Computed values

formula & case & method & remark & result \\
\hline
w-Al$_{0.75}$Sc$_{0.25}$N with Be at 18.8% of the metal sites and charge-balancing vacancies at 6.25% of the N sites & fully relaxed Al$_{27}$Sc$_{12}$Be$_{9}$N$_{45}$ supercell, one special quasi-random structure & HSE06 & this method missed its lab check & computed band gap (counting any defect levels) 3.21 eV \\
ZrO$_{2}$ in the monoclinic P21/c phase with cation-site fractions of 3.12% La and 3.12% Y and a compensating O-site vacancy fraction of 1.56% & fully relaxed Zr$_{30}$LaYO$_{63}$ supercell, one special quasi-random structure & PBEsol & not checked against measurements & computed band gap (counting any defect levels) 3.43 eV \\
polar orthorhombic Hf$_{0.5}$Zr$_{0.5}$O$_{2}$ (space group 29) with cation-site Sc at 12.5% and compensating O vacancies on 3.12% of the O sublattice & (111)-oriented film at 0% biaxial strain, single Hf$_{14}$Zr$_{14}$Sc$_{4}$O$_{62}$ special quasirandom structure & HSE06 on r2SCAN+rVV10 geometries & not checked against measurements & computed band gap (counting any defect levels) 5.24 eV \\
one-monolayer-thick SnS nanosheet adopting the SnS structure type & subjected to +4% biaxial strain, after structural optimization of a polar input geometry & HSE06 on r2SCAN+rVV10 geometries & not checked against measurements & computed band gap 2.40 eV \\